## CuGd4LiO8 [Cmmm]
r2SCAN results
magnitude of e²qQ/h at the Cu site: 51.8 MHz
highest nuclear quadrupole resonance frequency of copper: 25.9 MHz

## Pr7Pt3 [P63mc]
r2SCAN results
Drude plasma energy ħΩ_p: 1.77 eV
square root of the mean-square Fermi velocity: 1.93 ×10⁵ m/s
product of resistivity and mean free path: 32.4 ×10⁻¹⁶ Ω m²
minimum plasma frequency: 1.67 eV
largest principal value of ωp: 1.96 eV
figure of merit ρλ along the optimal transport axis: 26.0 ×10⁻¹⁶ Ω m²

## Pt2Cm2O7 [Fd-3m]
r2SCAN results
calculated Eg^SOC: 0.93 eV

## PdBa2S3 [Immm]
r2SCAN+rVV10 results
reflectance (λ = 450 nm): 21 %
reflectance (λ = 550 nm): 21 %
reflectance (λ = 633 nm): 18 %
reflectance (λ = 650 nm): 18 %

## Sr3Pt4Ge2 [C2/m]
r2SCAN results
mean Bader charge on strontium atoms: 1.42 e
mean Bader charge on platinum atoms: -1.13 e
mean Bader charge on germanium atoms: 0.14 e

## Al3Ag5Mg2 [C2/m]
r2SCAN results
ΔEf: 0.0 eV/atom

## PdMnY2O6 [P21/c]
HSE06 results
size of the largest magnetic moment inside any manganese atomic sphere: 2.85 μB
size of the largest magnetic moment inside any palladium atomic sphere: 1.22 μB

## Zn3Pd2Ti2 [C2/m]
r2SCAN results
mean Bader charge on titanium atoms: 1.44 e
mean Bader charge on palladium atoms: -1.23 e
mean Bader charge on zinc atoms: -0.14 e